DFT results

r²SCAN+D3(BJ) gives Bi substituting for Si in SiS2 (P21/c) (1 in 12) a ΔE<sub>sub</sub> of 2.86 eV. HSE06 hybrid DFT gives a neutral Ga-on-Cu antisite in CaCu2Ga3 (P6/mmm) (36-atom cell, from the pure elements) (remark: doubtful: it includes the strain energy of another functional's geometry) an energy of formation of 0.63 eV. HSE06 hybrid DFT gives Ag<sub>5</sub>Ba<sub>6</sub>Pd (#65) a calculated band gap E<sub>g</sub> of 0.00 eV. HSE06 hybrid DFT predicts that the (101) surface of rutile VO2 (P42/mnm) (4.8 Å film) has a magnetic moment per atom of 0.33 μB per atom. HSE06 hybrid DFT gives the (001) surface of CHf<sub>2</sub>Ni (#63) (t<sub>film</sub> = 10.1 Å) a calculated band gap E<sub>g</sub> of 0.00 eV. vdW-DF2 predicts that the point defect Mo<sub>Ti</sub> in 1T-S<sub>2</sub>Ti (#164) (1/9 substitution) has a total spin magnetic moment of the cell of 2.002 μ_B and a largest on-site spin moment of 1.248 μ_B. HSE06@PBE predicts that the (010) surface of LaCO (C2/m) (7.9 Å film) has a VBM depth below vacuum of 5.42 eV. r²SCAN+D3(BJ)-ATM predicts that the (100) surface of O<sub>4</sub>Sr<sub>5</sub> (#87) (t<sub>film</sub> = 8.2 Å) has a surface energy of 0.75 J/m^2.